{"compound": "the reaction SiBr2Cl2* → SiBrCl2* + Br* on Si-terminated C49-TiSi2(021) (axes a < c < b)", "method": "rev-vdW-DF2", "remark": "not checked against measurements", "ΔE_rxn (species adsorbed separately) [eV]": -1.36}
{"compound": "Ge(110) surface with Cl termination", "system": "reaction SiH4(g) + Cl* → H* + SiH3Cl(g) (exchange with a surface group; the two bonds swap partners) at a surface Ge atom, 1.36 nm² cell", "method": "ωB97M-V//r2SCAN+rVV10", "remark": "not checked against measurements; includes the strain of a crowded layer", "adsorption energy before reaction (negative if bound) [eV]": -0.20, "reaction energy ΔE, separated reactants → separated products [eV]": -0.63, "reaction energy from separated reactants to adsorbed products, before desorption [eV]": -0.92, "ΔE_des of the gaseous product [eV]": 0.29}
{"compound": "an isolated pair of neutral Ga and Mo atoms", "system": "lowest electronic state found, classical scattering by the repulsive part of the potential, by centre-of-mass energy", "method": "scalar-relativistic ωB97M-V", "remark": "not checked against measurements", "momentum-transport cross section for collisions at 100 eV [Å²]": 4.27, "momentum-transport cross section for collisions at 300 eV [Å²]": 2.64, "momentum-transport cross section for collisions at 1000 eV [Å²]": 1.43, "momentum-transport cross section for collisions at 3000 eV [Å²]": 0.777}
{"compound": "Mg_Si in free-standing monolayer MoSi2N4", "method": "rev-vdW-DF2", "remark": "depends on the cell's size; not checked against measurements", "formation energy when neutral (from hcp Mg and diamond-structure Si) [eV]": 2.39}
{"compound": "slab model of the tetragonal ZrO2 (110) surface (P42/nmc, free-standing, 6 cation layers)", "system": "indexed on a 3.6 × 3.6 × 5.2 Å cell, 2×1 cell, bare, held to its symmetry", "method": "LDA on r2SCAN+rVV10 geometries", "remark": "not checked against measurements", "bulk energy of the parent phase with respect to monoclinic P21/c bulk [meV per cation]": 54.7}
{"compound": "dissociative splitting of N2(ads) to 2 N(ads) over Si-terminated NbSi2 (10-12)", "method": "optB88-vdW//rev-vdW-DF2", "remark": "the same calculation in rev-vdW-DF2 missed its lab check", "energy barrier for the surface reaction from the adsorbed initial state [eV]": 0.56, "transition-state energy relative to the gas-phase reactant [eV]": 0.12}
{"compound": "Si4O5N2 in the amorphous state", "system": "reaction Si-O + NH3 → Si-NH2 + H-O of one molecule with one Si-O bond, at one 1.62 Å bond picked as typical, with the attacked Si bonded to 3 O and 1 N, and the leaving O to 2 Si at an angle of 124° to the bond, at the transition state", "method": "r2SCAN+rVV10", "remark": "a learned potential made the glass; the attacked bond doesn't fully break", "imaginary frequency (rest of the glass fixed) [cm⁻¹]": 132, "Si–O distance for the scissile bond (attacked to departing atom) [Å]": 1.84, "distance between the attacked Si and the N of the molecule [Å]": 1.79, "distance between the attacking molecule's nitrogen and the transferring hydrogen [Å]": 1.99, "distance between the leaving O and the transferred H [Å]": 0.98}
{"compound": "CdI2-type hafnium disulfide", "system": "arsenic dopant on a hafnium site, in the growth that favours it most, with chemical potentials relative to the elements of -0.2 eV for As and -5.1 eV for Hf", "method": "r2SCAN+rVV10 with HSE06 band edges", "remark": "not checked against measurements", "E_f(q = -1, E_F = E_VBM) [eV]": 1.42, "energy of defect formation with the Fermi level at the gap centre [eV]": 0.49}
{"compound": "Al2Sc", "space_group": "Fd-3m", "system": "randomly placed Sc vacancies, 5.9 per 100 lattice sites, or 18% of the Sc sites", "method": "PBEsol", "g(E_F), electronic density of states per atom at the Fermi level [states/(eV atom)]": 0.57}
{"compound": "gaseous RuI4⁺", "system": "doublet, cation of: ruthenium tetraiodide", "method": "ωB97X-D3(BJ)", "Ru–I interatomic distance (central atom to ligand) [Å]": 2.419, "min ∠I-Ru-I [deg]": 109, "largest I–Ru–I bond angle [deg]": 110}
{"compound": "hydroxylated (-111) face of monoclinic-phase HfO2 bearing 2.3 terminal and 2.3 bridging OH groups per square nanometer", "system": "surface Hf atom (bonded to 6 O, and to O of the adsorbate; 1.8 Å below the adsorbate-free surface's top heavy atom) beside intact adsorbed H2O2, coverage 0.76 per nm²", "method": "HSE06 ΔSCF on r2SCAN+rVV10 geometries", "remark": "its lab check passed, but had no case like this; less sure for a transition metal in a compound", "Hf 4f7/2 BE shift from the substrate signal [eV]": 0.13}
{"compound": "4H-silicon carbide", "space_group": "P63mc", "system": "vacant silicon site, 4H polytype, charge -2, spin 1, on the quasi-cubic site of Si, about Cs symmetry, nucleus: C with 3 Si at 1.83 Å, with the most spin", "method": "r2SCAN on HSE06 geometries", "remark": "not fully relaxed; in a test radical the isotropic part was over 25% off the all-electron value", "¹³C isotropic hyperfine parameter a_iso [MHz]": 78.6, "¹³C anisotropic hyperfine parameter b (A∥ = a + 2b) [MHz]": 26.3}
{"compound": "InGaZnO4 in the amorphous state", "system": "O atom (neighbours Zn at 1.94 Å (which has 4 O), In at 2.14 Å (5 O), In at 2.14 Å (5 O), In at 2.34 Å (7 O)), defect-free, quenched sample 7, 1 eV broadening, energy scale calibrated to ZnO's measured peak", "method": "r2SCAN with a full core hole", "remark": "such values missed their lab check; a learned potential made the glass", "leading-edge position of the O K-edge XAS at σ_abs = 0.25 Mb [eV]": 531.66, "intensity-weighted mean energy of the O K-edge absorption (528–548 eV) [eV]": 538.26, "photon energy of the 1st of 2 absorption maxima at the oxygen K edge [eV]": 533.7, "E_peak (O K-edge XAS, 2nd of 2 peaks) [eV]": 539.0}
{"compound": "a-GaZnO (Ga:Zn = 1:1)", "system": "O atom (bonded to 1 Ga and 3 Zn; 3.50 Å from the defect) at an O vacancy (charge 0; the missing O was bonded to 2 Ga and 2 Zn; nearest metals Zn at 1.7 Å, Ga at 1.8 Å, Ga at 1.8 Å, Zn at 2.6 Å and Zn at 3.1 Å)", "method": "LAK on r2SCAN geometries", "remark": "such values missed their lab check; a learned potential made the glass", "oxygen-17 quadrupolar coupling C_Q [MHz]": 2.12}
{"compound": "wurtzite GaN with Lu on 33.3% of the cation sites", "system": "(0001) film at -1% biaxial strain, one quasi-random Ga32Lu16N48 cell, single domain", "method": "r2SCAN+rVV10", "electronic (clamped-ion) part of the piezoelectric coefficient e33 [C/m2]": -0.85, "internal-strain term of e33 [C/m2]": 2.30, "frozen-ion elastic constant C33 [GPa]": 363}
{"compound": "Pca2₁ Hf0.5Zr0.5O2 with 12.5% Ce on the cation sites", "system": "(001) film at 0% biaxial strain, one quasi-random Hf14Zr14Ce4O64 cell, single domain, axis 1 the long one and 3 along the polarization as counted from fluorite", "method": "r²SCAN", "remark": "not checked against measurements", "stiffness matrix element C11 [GPa]": 338, "stiffness matrix element C22 [GPa]": 386, "stiffness matrix element C33 [GPa]": 382, "stiffness matrix element C23 [GPa]": 135, "stiffness matrix element C13 [GPa]": 110, "stiffness matrix element C12 [GPa]": 137}
{"compound": "amorphous SiO2", "system": "reaction Si-O + H2O → Si-OH + H-O of one molecule with one Si-O bond, at the bond with the lowest transition state found", "method": "r2SCAN on r2SCAN+rVV10 geometries", "remark": "barely checked against measurements; a learned potential made the glass; probably about 0.2 eV too low, to judge by coupled cluster on molecules; the attacked bond doesn't fully break", "energy barrier relative to the most stable pre-reaction complex at the bond [eV]": 0.79}
{"compound": "a-GaZnO (Ga:Zn = 2:1)", "system": "H atom (of a hydroxyl; nearest O at 0.975 and 2.47 Å; its O has Ga at 1.91 Å (which has 4 O), Ga at 2.02 Å (4 O)) at an O vacancy holding two H (charge +2; as one H on metal and a hydroxyl; the missing O was bonded to 3 Ga; nearest metals Ga at 1.6 Å, Ga at 2.0 Å, Ga at 2.7 Å, Ga at 3.4 Å and Ga at 3.4 Å)", "method": "r²SCAN", "remark": "such values missed their lab check, which had only other elements; a learned potential made the glass; includes a lasting rearrangement of the glass", "C_Q(²H) [MHz]": 0.271, "quadrupole asymmetry parameter η": 0.04}
{"compound": "Tc–W pair (neutral atoms, isolated)", "system": "lowest electronic state found, relative to the separate atoms", "method": "scalar-relativistic Hartree-Fock", "remark": "not checked against measurements; lacks spin-orbit coupling, which matters here", "interaction energy ΔE_int at 1.1 Å [eV]": 133.8, "interaction energy ΔE_int at 1.2 Å [eV]": 81.08, "interaction energy ΔE_int at 1.3 Å [eV]": 49.37, "interaction energy ΔE_int at 1.4 Å [eV]": 30.16, "interaction energy ΔE_int at 1.5 Å [eV]": 18.82, "interaction energy ΔE_int at 1.6 Å [eV]": 11.95}
{"compound": "zinc oxide", "system": "complex formed by a fluorine dopant on an oxygen site and a copper dopant on a zinc site, charge +1, spin 1/2, about Cs symmetry, nucleus: Zn with 4 O at 1.96 to 2.00 Å, 3.1 Å from the atom with the most spin, mean of 2 alike", "method": "DD-PBE0 on HSE06 geometries", "⁶⁷Zn quadrupolar coupling constant C_Q [MHz]": 4.71, "Voronoi atomic spin population ρ [electrons]": 0.001}
{"compound": "WCl5 on a distorted clean cubic TaN(100) surface", "system": "coverage 0.65 per nm², intact", "method": "r2SCAN+rVV10", "remark": "the program warned about an electronic state; the thin slab distorts; the surface is metastable, as it has a lower form", "shortest bond length between an W atom of the adsorbate and an Ta atom of the surface [Å]": 2.70, "shortest bond length between an Cl atom of the adsorbate and an Ta atom of the surface [Å]": 2.41, "shortest bond length between an W atom of the adsorbate and an N atom of the surface [Å]": 2.18, "largest W-Cl bond length change upon adsorption [Å]": 0.283}
{"compound": "a 2-atom Ir cluster on graphene", "system": "unreacted with the surface", "method": "PBEsol", "remark": "the same calculation in r2SCAN+rVV10 missed its lab check", "energy of the heaped or upright form less the flat-lying form [eV]": -0.44}
{"compound": "Sn on free-standing divacancy graphene", "method": "RPBE on r2SCAN+rVV10 geometries", "remark": "not checked against measurements; the highest hop lies on one face, not in the crossing; leaving the opening costs more", "trans-sheet penetration energy barrier measured from the deepest adsorption or binding site [eV]": 1.15}
{"compound": "gaseous Cu(nacnac)(CO)", "system": "name: carbonyl(N,N'-dimethyl-2,4-pentanediiminato)copper", "method": "ωB97M-V//ωB97X-D3(BJ)", "N(2p) character of the hole left by vertical ionisation [%]": 46, "C(2p) character of the hole left by vertical ionisation [%]": 45, "H(1s) character of the hole left by vertical ionisation [%]": 5, "r_rms of the orbital vacated on vertical ionisation [Å]": 2.0}